Calculated properties

Q: What does HSE give for nitrogen incorporated on the sulfur sublattice in AuAsOS [P21, #4] (site 2a at 0.22 0.2 0.81) (remark: further charges may be stable)?
A: The transition level ε(-/0) measured from the VBM is 1.20 eV and the transition level ε(-/0) measured down from the CBM is 1.67 eV.

Task: estimate the r²SCAN with HSE06 band edges result for interstitial germanium in pyrochlore Y2Ge2O7 [Fd-3m, #227] (remark: further charges may be stable).
Answer: transition level ε(2+/4+) measured from the VBM 2.80 eV, transition level ε(2+/4+) measured down from the CBM 2.39 eV, transition level ε(0/2+) measured from the VBM 4.33 eV and transition level ε(0/2+) measured down from the CBM 0.86 eV

Q: What does r²SCAN give for the yttrium-yttrium pair (Y(Zr)–Y(Zr)) in ordered Hf0.5Zr0.5O2 [Pc, #7] (an ordered alloy)?
A: The transition level ε(2-/0) measured from the VBM is 0.20 eV.

Q: What does HSE give for the arsenic vacancy in MgZn2(AsO4)2 [P21/c, #14]?
A: The transition level ε(+/2+) measured from the VBM is 1.69 eV, the transition level ε(+/2+) measured down from the CBM is 3.20 eV, the transition level ε(0/+) measured from the VBM is 2.33 eV, the transition level ε(0/+) measured down from the CBM is 2.56 eV, the transition level ε(-/0) measured from the VBM is 2.46 eV and the transition level ε(-/0) measured down from the CBM is 2.43 eV.

Q: What does HSE give for antisite cadmium on the silver sublattice in AgCd2GaS4 [I-42m, #121]?
A: The transition level ε(0/+) measured from the VBM is 2.07 eV and the transition level ε(0/+) measured down from the CBM is 0.03 eV.

Q: What does r²SCAN+rVV10 with HSE06 band edges give for antisite sulfur on the selenium sublattice in ordered Sb2Se1.5S1.5 [Pmc21, #26] (site 2a at 0 0.38 0.53) (remark: further charges may be stable)?
A: The transition level ε(2-/0) measured from the VBM is 1.32 eV and the transition level ε(2-/0) measured down from the CBM is 0.17 eV.

Task: estimate the PBE0 result for the fluorine-aluminum pair (F(O)–Al(Hf)) in o-HfO2 [Pca21, #29] (remark: the host may rearrange around Al_Hf–F_O(+2)).
Answer: transition level ε(+/2+) measured from the VBM 0.74 eV

Task: estimate the DD-RSH-CAM result for O vacancy in rhombohedral LaGaO3 [R-3c].
Answer: transition level ε(+/2+) measured from the VBM 4.07 eV, transition level ε(+/2+) measured down from the CBM 2.43 eV, transition level ε(0/+) measured from the VBM 4.19 eV, transition level ε(0/+) measured down from the CBM 2.31 eV, transition level ε(2-/0) measured from the VBM 5.81 eV and transition level ε(2-/0) measured down from the CBM 0.69 eV

Task: estimate the DD-RSH-CAM result for the selenium vacancy in In3SbSe6 [P21/m, #11] (site 2e at 0.64 0.25 0.06) (remark: further charges may be stable; By its imaginary polar vibration the perfect crystal would distort at 0 K, and these numbers are for the undistorted form).
Answer: transition level ε(0/2+) measured from the VBM 0.59 eV and transition level ε(0/2+) measured down from the CBM 0.56 eV

Task: estimate the r²SCAN+rVV10 with HSE06 band edges result for interstitial selenium in TlCuThSe3 [Cmcm, #63] (remark: further charges may be stable).
Answer: transition level ε(2-/0) measured from the VBM 1.86 eV and transition level ε(2-/0) measured down from the CBM 0.40 eV

Q: What does HSE give for fluorine incorporated on the oxygen sublattice in AgCu3O2 [R-3m, #166]?
A: The transition level ε(-/+) measured from the VBM is 1.23 eV and the transition level ε(-/+) measured down from the CBM is 0.72 eV.

Q: What does HSE give for cobalt incorporated on the antimony sublattice in Sb2(SO4)3 [P21/c, #14] (site 4e at 0.35 0.06 0.78)?
A: The transition level ε(0/+) measured from the VBM is 0.70 eV, the transition level ε(0/+) measured down from the CBM is 4.88 eV, the transition level ε(-/0) measured from the VBM is 0.82 eV, the transition level ε(-/0) measured down from the CBM is 4.76 eV, the transition level ε(2-/-) measured from the VBM is 5.27 eV and the transition level ε(2-/-) measured down from the CBM is 0.31 eV.

Task: estimate the r²SCAN with HSE06 band edges result for the boron vacancy in tetragonal LiBO2.
Answer: transition level ε(2+/3+) measured from the VBM 0.82 eV, transition level ε(2+/3+) measured down from the CBM 8.39 eV, transition level ε(+/2+) measured from the VBM 1.54 eV, transition level ε(+/2+) measured down from the CBM 7.67 eV, transition level ε(0/+) measured from the VBM 2.04 eV and transition level ε(0/+) measured down from the CBM 7.17 eV

Q: What does HSE give for nickel incorporated on the sodium sublattice in antifluorite Na2S [Fm-3m, #225]?
A: The transition level ε(0/+) measured from the VBM is 1.81 eV and the transition level ε(0/+) measured down from the CBM is 1.72 eV.

Q: What does HSE give for the magnesium-hafnium pair (Mg(Al)–Hf(Al)) in wurtzite AlN?
A: The transition level ε(0/+) measured from the VBM is 0.23 eV, the transition level ε(0/+) measured down from the CBM is 5.37 eV, the transition level ε(-/0) measured from the VBM is 5.37 eV and the transition level ε(-/0) measured down from the CBM is 0.23 eV.

Q: What does HSE give for antisite phosphorus on the gallium sublattice in Ca3Ga2P4 [C2/c, #15]?
A: The transition level ε(0/2+) measured from the VBM is 0.51 eV, the transition level ε(0/2+) measured down from the CBM is 1.17 eV, the transition level ε(2-/0) measured from the VBM is 1.20 eV and the transition level ε(2-/0) measured down from the CBM is 0.48 eV.

Q: What does DD-RSH-CAM give for the hydrogen interstitial in chalcopyrite BeSiP2?
A: The transition level ε(-/+) measured from the VBM is 1.39 eV and the transition level ε(-/+) measured down from the CBM is 0.55 eV.

Task: estimate the DD-RSH-CAM result for the selenium vacancy in ordered W0.875Mo0.125Se2 [P-6m2, #187] (site 6n at 0.5 0.5 0.37).
Answer: transition level ε(-/0) measured from the VBM 1.00 eV and transition level ε(-/0) measured down from the CBM 0.47 eV

Task: estimate the HSE result for nitrogen incorporated on the oxygen sublattice in Li6Ho(BO3)3 [P21/c, #14] (site 4e at 0.35 0.69 0.16) (remark: 4f levels left out).
Answer: transition level ε(0/+) measured from the VBM 0.75 eV, transition level ε(0/+) measured down from the CBM 5.84 eV, transition level ε(-/0) measured from the VBM 2.39 eV and transition level ε(-/0) measured down from the CBM 4.20 eV

Q: What does r²SCAN give for the hafnium-hafnium pair (Hf(Si)–Hf(Si)) in β-Si3N4?
A: The transition level ε(-/0) measured from the VBM is 3.52 eV and the transition level ε(2-/-) measured from the VBM is 4.25 eV.

Q: What does DD-RSH-CAM give for interstitial Cu in 4H-SiC [P63mc]?
A: The transition level ε(0/+) measured from the VBM is 3.31 eV and the transition level ε(0/+) measured down from the CBM is 0.05 eV.

Q: What does HSE give for Bi vacancy in Bi2W2O9 [Pbcn] (remark: further charges may be stable)?
A: The transition level ε(+/2+) measured from the VBM is 0.91 eV, the transition level ε(+/2+) measured down from the CBM is 2.66 eV, the transition level ε(3-/+) measured from the VBM is 1.38 eV and the transition level ε(3-/+) measured down from the CBM is 2.19 eV.

Q: What does PBE0 give for the hydrogen-lithium pair (H(i)–Li(Mg)) in periclase (MgO)?
A: The transition level ε(2-/0) measured from the VBM is 6.00 eV.

Q: What does r²SCAN+rVV10 with HSE06 band edges give for lithium incorporated on the magnesium sublattice in struvite (NH4MgPO4·6H2O) (remark: further charges may be stable)?
A: The transition level ε(-/0) measured from the VBM is 2.29 eV and the transition level ε(-/0) measured down from the CBM is 4.43 eV.